Calculated properties

crystal; symmetry; system; method; remark; E_surf [J/m2]
ScS; P63/mmc; (10-10) surface, 6.1 Å film; DFT-HSE06; doubtful: it includes the strain energy of another functional's geometry; 0.87
CuIn3; P21/m; (110) surface plane, 7.1 Å thick; DFT-PBEsol; -; 0.63
CaPtSn; P-62m; (10-10) surface plane, 19.1 Å thick; DFT-HSE06; doubtful: it includes the strain energy of another functional's geometry; 0.95
NbSi; P213; (001) surface plane, 7.5 Å thick; HSE12s+SOC; doubtful: it includes the strain energy of another functional's geometry; 2.14